First-principles data

RbNbS2 [R3m] by r2SCAN → volume 21 Å³ per atom
Hg4[B3O5(OH)]2·H2O [No. 1] by r2SCAN → volume 14 Å³ per atom
La6YI [P-6m2] by r2SCAN+rVV10 → volume 37 Å³ per atom
SnThS [No. 129] by r2SCAN → volume 25 Å³ per atom
NiEr3Si3 [No. 12] by r2SCAN → volume 19 Å³ per atom
AlLiRb2F6 [No. 225] by r2SCAN → volume 13 Å³ per atom
AuYS2 [No. 113] by r2SCAN → volume 22 Å³ per atom
NbInO3 [No. 148] by r2SCAN+rVV10 → volume 17 Å³ per atom
Zr2Nb2MoAl [C2/m] by r2SCAN → volume 19 Å³ per atom
LaNaS2 [No. 166] by r2SCAN → volume 26 Å³ per atom
PdCs2I4 [No. 71] by r2SCAN+rVV10 → volume 53 Å³ per atom
ordered Rb0.5K0.5H [No. 166] by r2SCAN → volume 25 Å³ per atom